Computed values

1. LuAg2GaS4 (I-4): GGA-PBEsol electron effective mass 0.26 electron masses
2. Bi2CrInO6 (R3): r²SCAN electron effective mass 0.61 electron masses
3. PbCdSe2 (R3m): HISS+SOC electron effective mass 0.57 electron masses
4. CsLiCdTeSe (C2221): r²SCAN electron effective mass 0.22 electron masses